Calculated properties

RuAl [Pm-3m], interstitial I, most stable site, I takes a site of Al and pushes that atom out, I next to 8 Ru and 5 Al, host Al displaced off the lattice sites by r²SCAN -> shortest iodine-ruthenium distance 2.53 Å, shortest iodine-aluminum distance 3.05 Å, I offset from the closest perfect-lattice Al position (a vacancy) 0.07 Å